Calculated properties

K<sub>2</sub>Zn<sub>2</sub>(SO<sub>4</sub>)<sub>3</sub> langbeinite; r²SCAN; shear modulus G 31.8 GPa; modulus of elasticity 81.5 GPa; ν 0.28; density 3.38 g/cm3; K 61.5 GPa; universal elastic anisotropy index 0.03
NbVMn intermetallic (Imma, no. 74); r²SCAN; shear modulus G 84.9 GPa; modulus of elasticity 217 GPa; ν 0.28; density 7.59 g/cm3; K 162 GPa; universal elastic anisotropy index 0.14
Rb2GeF6 (P63mc); r²SCAN; shear modulus G 12.4 GPa; modulus of elasticity 31.9 GPa; ν 0.29; density 4.06 g/cm3; K 25.2 GPa; universal elastic anisotropy index 0.01
Sc<sub>2</sub>RuAg<sub>2</sub> intermetallic (I4/mmm, no. 139); r²SCAN; shear modulus G 47.4 GPa; modulus of elasticity 125 GPa; ν 0.32; density 7.62 g/cm3; K 112 GPa; universal elastic anisotropy index 0.37